Simulation summary

barium platinate (P6322, hexagonal) by r2SCAN+D3(BJ) => average volume per atom 17 Å³ per atom
Cr2V5Zr (I4/mmm, tetragonal) by DFT-PBEsol => average volume per atom 13 Å³ per atom